## MgCu5(10-10) surface (R32, rhombohedral), film 6.5 angstroms in thickness
PBEsol results
WF: 3.99 eV

## TaWN (P4/nmm), (100) surface, 7.7 Å film
HSE12s results
WF: 3.93 eV

## Pt2Au2Cu3(100) surface (P-1, triclinic), film 8.1 angstroms in thickness
PBEsol results
WF: 5.10 eV

## Sc2Pd2Ag (P4/mbm), (100) surface, 7.3 Å film
SOGGA results
WF: 3.35 eV

## SrAuIn(100) surface (Pnma, orthorhombic), film 11.5 angstroms in thickness
r2SCAN+SOC results
WF: 3.81 eV

## BaSrPt (F-43m), (110) surface, 21.0 Å film
HLE17 results
WF: 2.54 eV

## V2IrC(11-20) surface (R3m, rhombohedral), film 4.2 angstroms in thickness
PBEsol results
WF: 4.51 eV

## MgZr2Sn (I4/mmm), (100) surface, 6.5 Å film
r2SCAN+D3(BJ)-ATM+SOC results
WF: 3.77 eV

## BaNiSn2 (R-3m), (11-20) surface, 4.3 Å film
r2SCAN results
WF: 3.25 eV

## BaMnN3, (100)-cut slab, slab thickness of about 8 Å, indexed in the ordered cell, Mn atoms nearest the surface replaced with Re
PBEsol results
WF: 4.16 eV

## SrN (strontium mononitride) (C2/m, monoclinic), (010)-oriented surface, film 9.3 angstroms in thickness
optB88-vdW results
WF: 1.28 eV

## Ti6InSb2(10-10) surface (P-62m, hexagonal), film 18.8 angstroms in thickness
r2SCAN results
WF: 3.94 eV

## CaLaSi2(001) surface (Cmcm, orthorhombic), film 9.8 angstroms in thickness
HSE06 results
WF: 3.75 eV

## AsP (P2/m), sheet, 3 layers
PBEsol+D3(BJ) results
WF: 4.42 eV

## Ti5RuFe4(110) surface (P4/mmm, tetragonal), film 8.3 angstroms in thickness
r2SCAN results
WF: 4.59 eV

## HfTiCu3(100) surface (P4/nmm, tetragonal), film 7.9 angstroms in thickness
HSE06 results
remark: doubtful: the k-mesh, or the interpolation on it, may be too coarse
WF: 3.68 eV

## Hf2TaGe2(101) surface (P4/mbm, tetragonal), film 9.8 angstroms in thickness
optB86b-vdW results
WF: 4.09 eV

## Ru2Ir(10-10) surface (P-3m1, trigonal), film 7.0 angstroms in thickness
v2-sregTM results
WF: 5.08 eV

## La2Pd2In(100) surface (P4/mbm, tetragonal), film 7.8 angstroms in thickness
r2SCAN+SOC results
WF: 2.70 eV

## Co2Ni2InSb (P-6m2), (11-20) surface, 4.2 Å film
HSE06 results
remark: not the ground state; doubtful
WF: 4.35 eV

## BaCuZn2(11-20) surface (R-3m, rhombohedral), film 6.4 angstroms in thickness
PBEsol results
WF: 2.98 eV

## RhCo3Pt(11-20) surface (R3m, rhombohedral), film 6.5 angstroms in thickness
PBEsol results
WF: 4.73 eV

## Ti2NiAl3(10-10) surface (P63/mmc, hexagonal), film 13.2 angstroms in thickness
PBEsol results
WF: 4.07 eV

## In2SnTeO8(100) surface (Cmmm, orthorhombic), film 10.0 angstroms in thickness
r2SCAN results
WF: 7.35 eV

## purple plague (AuAl2) (Fm-3m), (311) surface, 9.1 Å film
r2SCAN results
WF: 4.68 eV

## Zr4PtGa (I422), (100) surface, 6.7 Å film
r2SCAN results
WF: 3.27 eV

## Ni7As2Te(100) surface (I4/mmm, tetragonal), film 7.6 angstroms in thickness
HSE06 results
WF: 4.81 eV

## InNiSb(110) surface (F-43m, cubic), film 8.7 angstroms in thickness
SG4 results
WF: 4.27 eV

## Pd3Ag2Sn(010) surface (Cmmm, orthorhombic), film 6.1 angstroms in thickness
r2SCAN+SOC results
WF: 4.35 eV

## NbPd8, (100)-cut slab, film thickness ~8 Å, {110}-oriented with respect to the parent cubic axes, Ag in place of the outermost Pd
r2SCAN results
WF: 4.34 eV

## BaSrCu2Si2(11-20) surface (P-3m1, trigonal), film 6.1 angstroms in thickness
SG4 results
WF: 2.77 eV

## Zr2TaMoC4(11-20) surface (R3m, rhombohedral), film 8.0 angstroms in thickness
optB88-vdW results
WF: 3.87 eV